Simulation summary

bare Ru(0001), reaction Ru(acac)2(CO)2 → Ru(acac)2(CO)* + CO* (Ru(acac)2(CO)2 = bis(acetylacetonato)dicarbonylruthenium) at a full inhibitor layer of (dimethylamino)trimethylsilane (bound by SiMe3(NMe2) → SiC5H14N* + ½ H2; 1.9 per nm²), 1.57 nm² cell; r²SCAN+rVV10 (remark: the inhibitors move aside, over an unknown barrier); Bader charge on the reacting C atom in the transition state: 0.28 e